{"formula": "amorphous InGaZnO4 of low density (4.75 g/cm³)", "case": "O atom (bonded to 1 In, 1 Ga and 1 Zn; to 1 In, 1 Ga and 2 Zn without the defect; 3.20 Å from the defect) at interstitial H (charge -1; as a hydroxyl; nearest metals In at 2.5 Å, Zn at 2.6 Å, In at 2.8 Å, Zn at 2.8 Å and Zn at 2.8 Å)", "xc": "r2SCAN", "remark": "not checked against measurements; a learned potential made the glass; metals trap two of the electrons, and in HSE06 such forms are almost never as stable as charge +1; includes a lasting rearrangement of the glass; without the cell's charged background, about 0.2 eV higher per unit of positive charge; with the core hole its sign may differ", "initial-state O 1s binding energy relative to the average for oxygen in the defect-free film [eV]": 0.02, "ΔE_B(O 1s, initial state) with respect to the same site in the defect-free cell [eV]": -0.26}